Computed values

DFT-r2SCAN gives neodymium gallium borate (NdGa3(BO3)4) (R32, rhombohedral) (at a temperature of 300 K) an a-axis κ_ph within one 100 nm crystallite of 3.9 W/mK, an intragranular κ_lat along the b axis (grain size 100 nm) of 3.9 W/mK and a c-axis lattice thermal conductivity of a single 100 nm grain of 4.5 W/mK.
DFT-r2SCAN predicts that Sr2Al2SiO7 (P21) (at 300 K) has an a-axis κ_ph within one 100 nm crystallite of 2.1 W/mK, an intragranular κ_lat along the b axis (grain size 100 nm) of 2.9 W/mK and a c-axis lattice thermal conductivity of a single 100 nm grain of 2.8 W/mK.
DFT-r2SCAN predicts that barium titanium nitride (BaTiN2) (P4/nmm, tetragonal) (at a temperature of 300 K) has an a-axis κ_ph within one 100 nm crystallite of 7.1 W/mK, an intragranular κ_lat along the b axis (grain size 100 nm) of 7.1 W/mK and a c-axis lattice thermal conductivity of a single 100 nm grain of 3.8 W/mK.
r2SCAN+U gives CoIn2GeO6 (R3, rhombohedral) (at a temperature of 600 K) an a-axis κ_ph within one 100 nm crystallite of 3.3 W/mK, an intragranular κ_lat along the b axis (grain size 100 nm) of 3.3 W/mK and a c-axis lattice thermal conductivity of a single 100 nm grain of 3.0 W/mK.